Simulation summary

With PBEsol on HSE06 geometries, we obtain for interstitial hydrogen next to iron replacing gallium in beta-Ga₂O₃ (C2/m, #12) (charge +1, spin 5/2, on the Ga site with 6 O at a mean 2.00 Å, about Cs symmetry, nucleus: Ga with 4 O at 1.83 to 1.85 Å, 3.31 Å from the atom with the most spin, mean of 2 alike) (remark: the isotropic part lacks core polarization) an isotropic hyperfine parameter a(⁶⁹Ga) of 10.1 MHz and a Ga-69 dipolar hyperfine constant A_dip (A∥ = A_iso + 2A_dip) of 1.04 MHz.
Calculations on the nitrogen self-interstitial next to boron replacing gallium in hexagonal GaN (charge +1, spin 1, about Cs symmetry, nucleus: Ga with 4 N at 1.96 to 2.03 Å, 3.37 Å from the atom with the most spin) with DD-PBE0 on HSE06 geometries (remark: the isotropic part lacks core polarization) yield an isotropic hyperfine parameter a(⁶⁹Ga) of -11.3 MHz and a Ga-69 dipolar hyperfine constant A_dip (A∥ = A_iso + 2A_dip) of 0.97 MHz.